Computed values

LiZnPS4 (lithium zinc thiophosphate) [I-4, No. 82], neutral lithium self-interstitial (Li_i), 35 atoms per supercell by DFT (LDA) (remark: doubtful) => net spin magnetization integrated over the cell 0.001 μB, maximum local spin moment 0.000 μB
Mo2SeTe3 [P3m1, No. 156], substitutional bismuth on the tellurium site (Bi_Te) (site 6 of 6), substituted fraction x = 1/18 by HSEsol (remark: doubtful) => net spin magnetization integrated over the cell 1 μB
In4As3P [P-43m, No. 215], substitutional germanium on the phosphorus site (Ge_P), substituted fraction x = 1/4 by DFT (LDA) (remark: doubtful) => net spin magnetization integrated over the cell 0.110 μB, maximum local spin moment 0.019 μB
YScAlN3 [P3m1, No. 156], neutral aluminum vacancy (V_Al), 24 atoms per supercell by DFT-PBE (remark: doubtful: the moment doesn't fit the electron count, so bands are partly filled on this k-mesh) => net spin magnetization integrated over the cell 0.855 μB, maximum local spin moment 0.158 μB